[DD-PBE0 on HSE06 geometries] c-elemental silicon, As substitutional next to a Pt substitutional, charge -1, spin 1, about C3v symmetry, nucleus: Si with 4 Si at 2.36 Å, 7.69 Å from the atom with the most spin, mean of 6 alike (remark: the ground state is unsure; sensitive to the k-mesh): atomic spin population (Voronoi partitioning) = 0.014 electrons
[r2SCAN on HSE06 geometries] monoclinic hafnium(IV) oxide, interstitial W atom, charge -1, spin 1/2, about C1 symmetry, nucleus: O with 3 Hf at 2.13 to 2.21 Å and 1 W at 2.14 Å, 2.14 Å from the atom with the most spin: atomic spin population (Voronoi partitioning) = 0.034 electrons
[r2SCAN on HSE06 geometries] beta-trisilicon tetranitride (space group P6_3/m), Si-site Y, charge 0, spin 1/2, about Cs symmetry, nucleus: Si with 4 N at 1.70 to 1.73 Å, 1.73 Å from the atom with the most spin: atomic spin population (Voronoi partitioning) = 0.003 electrons
[DD-PBE0 on HSE06 geometries] 3C-SiC (space group F-43m), interstitial H, 3C polytype, charge 0, spin 1/2, about Cs symmetry, nucleus: Si with 1 H at 1.66 Å and 3 C at 1.82 Å, with the most spin (remark: this charge is never the stable one; the cell is far too small for this state): atomic spin population (Voronoi partitioning) = 0.117 electrons
[r2SCAN on HSE06 geometries] α-quartz SiO2 (space group P3221), B on Si's site next to Mg on Si's site, charge -2, spin 1/2, about C1 symmetry, nucleus: Si with 4 O at 1.59 to 1.64 Å, 3.73 Å from the atom with the most spin: atomic spin population (Voronoi partitioning) = 0.000 electrons